compound, space group, system, method, cubic forces at classical thermal displacements percent of harmonic, four phonon percent of heat carrying phonons scattering, tunnelling percent of conductivity
IrPTe, "P2₁/c, no. 14", at 300 kelvin, r2SCAN, 11, 6, 0.00
La₆Al₂GeS₁₄, "P3, no. 143", at 600 kelvin, r2SCAN, 24, 9, 30
SrAgAs, "P6̄2m, no. 189", at 300 kelvin, r2SCAN, 21, 16, 19
Ca₂Mg₂GeSi, "P4mm, no. 99", at 600 kelvin, r2SCAN, 24, 12, 8
Sr₃In₂P₄, "Pnnm, no. 58", at 300 kelvin, r2SCAN+rVV10, 19, 10, 4
BaGa₄Sb₂O₁₂, "I4/m, no. 87", at 300 kelvin, r2SCAN, 13, 7, 10
B2 rhodium aluminide, -, at 300 kelvin, r2SCAN, 14, 5, 0.00
Y₄SnTe₄, "C2/m, no. 12", at 300 kelvin, r2SCAN+rVV10, 18, 7, 2
RbSmO2, R-3m, at 600 K, r2SCAN, 28, 21, 9
Zr₃O₃N₂, "Cmcm, no. 63", at 600 kelvin, r2SCAN, 18, 9, 10
SrHg₂O₂Cl₂, "P2₁/c, no. 14", at 300 kelvin, r2SCAN, 19, 10, 18
WTeO₆, "R3̄, no. 148", at 300 kelvin, r2SCAN, 13, 3, 1
Dy₃GaS₆, "Cmc2₁, no. 36", at 300 kelvin, r2SCAN, 18, 5, 6
beta-magnesium pyrovanadate, -, at 300 kelvin, r2SCAN, 15, 16, 30
PbGa₂O₄, "Ama2, no. 40", at 300 kelvin, r2SCAN, 18, 27, 25
Li₃LaTe₃, "R3̄, no. 148", at 300 kelvin, r2SCAN+rVV10, 24, 8, 4
HgIn₄As₄Se, "R3m, no. 160", at 600 kelvin, r2SCAN+rVV10, 28, 42, 11
calcium magnesium nitride, "P3̄m1, no. 164", at 300 kelvin, r2SCAN, 15, 7, 2
La3CuGeS7, P63, at 600 K, r2SCAN, 25, 9, 16
Sr₅Cr₂N₆, "C2/c, no. 15", at 600 kelvin, r2SCAN, 21, 23, 48
Lu₁₅ScO₂₄, "C2, no. 5", at 600 kelvin, r2SCAN, 20, 5, 14
La₃AgGeS₇, "P6₃, no. 173", at 300 kelvin, r2SCAN, 18, 8, 9
orthorhombic lanthanum disulfide, -, at 300 kelvin, r2SCAN, 17, 5, 7
FrAuSiS₃, "C2/m, no. 12", at 300 kelvin, r2SCAN+rVV10, 19, 16, 9